Calculated properties

The etch step *Al + *OH + HBr(g) → *Al-Br + H2O(g) (HBr turning OH into H2O) on hydroxylated α-Al2O3(0001), with 5.1 terminal OH and 5.1 bridging OH per nm² (1.37 nm² cell) was studied in r2SCAN+rVV10 (remark: other bonds change too; the saddle covers only a later part of the step), where its Al-Br distance at the transition state (a bond that the reaction forms) equals 3.28 Å, its O-H distance at the transition state (a bond that the reaction forms) equals 0.99 Å, its bromine–hydrogen separation in the transition state for the bond that breaks equals 2.21 Å and its oxygen–aluminum separation in the transition state for the bond that breaks equals 1.88 Å.